DFT results

| compound | space group | case | functional | distance from the F atom to its nearest neighbour, Ga (charge +3) [Å] | distance from the F atom to its nearest neighbour, Ga (charge +1) [Å] | distance from the F atom to its nearest neighbour, Ga (charge -1) [Å] |
|---|---|---|---|---|---|---|
| alpha-gallia | R3̄c, No. 167 | interstitial F | DD-RSH-CAM | 1.88 | 1.88 | 1.87 |